Simulation summary

Compound, Symmetry, Case, Theory, Result
Zr4CN3, P4/mmm, "(110) surface, 9.2 Å film", rVV10, DOS within ~0.2 eV of EF 0.308 states/eV per atom
ScIn3Al4N8, P3m1, "indium-site gallium (site 3 of 3), on 1 of 9 sublattice sites", DFT-HSE06, calculated largest gap near EF 2.208 eV; calculated E_gap (HOMO-LUMO) 2.208 eV